DFT results

r2SCAN+rVV10 predicts that a (103)-oriented surface of chalcopyrite cadmium tin diphosphide (outermost layer a half layer of P, subsurface Sn, P and Cd, from the bulk band edges) has an ionization potential of 5.08 eV.

hybrid DFT (HSE06) gives Be on Ga's site next to Ca on Ga's site in wurtzite GaN (P63mc) a binding energy (positive if they attract) (Fermi level at mid-gap) of -0.35 eV, a binding energy (positive if they attract) (Fermi level at the conduction band's bottom) of -0.35 eV and a binding energy (positive if they attract) (between neutral defects) of 0.98 eV.

r2SCAN with HSE06 band edges gives Ta vacancy in KTaS5 (P21/c) (site 4e at 0.04 0.07 0.74) (remark: further charges may be stable) an emission width at 300 K (electron capture at charge +1) of 0.49 eV.

r2SCAN with HSE06 band edges predicts that Co on Si's site in diamond cubic Si (Fd-3m) (in the growth that favours it most) has a formation energy with Fermi level in mid gap of 3.06 eV.

hybrid DFT (HSE06) predicts that the (20-1) surface of Ag2PbO2 (C2/c) (ending in half a plane of PbO2 over 2 Ag, from the bulk band edges) has an ionization potential of 5.92 eV.

hybrid DFT (HSE06) gives Sb_{i} migration in hexagonal lanthanum sesquioxide (P-3m1, #164) (net charge +5) a migration barrier (within the (0 0 1) plane) of 2.08 eV.

r2SCAN+rVV10 predicts that a (001)-oriented surface of SrIrSi (strontium iridium silicide) (P4/nmm, #129) (outermost layer Sr, subsurface Si) has a surface energy of 0.42 J/m2.

r2SCAN+rVV10 predicts that a (001)-oriented surface of Ba2ZnS3 (barium zinc sulfide) (Pnma, #62) (outermost layer Zn, subsurface S, from the bulk band edges) has an electron affinity of 3.23 eV.

r2SCAN+rVV10 predicts that a (10-10)-oriented surface of KZnSb (potassium zinc antimonide) (P6_3/mmc, #194) (outermost layer Zn (out of ZnSb), subsurface Sb (out of ZnSb) and 2 K) has an outer atoms move out from slab middle (Zn) of -0.33 Å.

r2SCAN+rVV10 predicts that the (20-1) surface of C10H10Cl4MnN2 (C2/c) (ending in H over CH) has a surface energy of 0.17 J/m2.

hybrid DFT (HSE06) gives P on Si's site in monoclinic Cu2SiS3 (Cc) a transition level above valence band (+1/0) of 0.66 eV, a transition level below conduction band (+1/0) of 1.80 eV, a transition level above valence band (0/-1) of 0.98 eV and a transition level below conduction band (0/-1) of 1.47 eV.

DD-RSH-CAM predicts that Li on the Be site (LiBe) in Be2N3P (Cmc2_1, #36) (remark: further charges may be stable) has a transition level above valence band (0/-1) of 1.58 eV and a transition level below conduction band (0/-1) of 5.74 eV.

hybrid DFT (HSE06) gives C on O's site next to a vacancy of O in alpha-quartz SiO2 (P3221) (remark: the host may rearrange around C_O–v_O(+4); C_O–v_O(+4) may not be converged) a net spin moment (charge +4) of 0 μB.

r2SCAN+U gives a (100)-oriented surface of CaCo3O14P4 (P2_1/c, #14) (outermost layer O (out of PO), subsurface a half layer of Ca, P (out of PO) and O, from the bulk band edges) an ionization potential of 7.26 eV.

r2SCAN with HSE06 band edges predicts that Cl on the O site (ClO) in potassium orthostannate (K4SnO4) (P-1, #2) (2i position, fractional coordinates 0.13, 0.66, 0.58) has a zero phonon line (hole capture at charge 0) of 3.00 eV, a relaxation energy (hole capture at charge 0) of 1.71 eV, a mean phonon energy (hole capture at charge 0) of 34 meV, a lower bound on the Huang Rhys factor (hole capture at charge 0) of 50.4, a classical barrier to nonradiative capture (hole capture at charge 0) of 0.25 eV and an emission peak if radiative (hole capture at charge 0) of 1.29 eV.

hybrid DFT (HSE06) gives zinc phosphorus triselenide (Zn2P2Se6) (R-3, #148) a calculated layer band gap of 2.43 eV.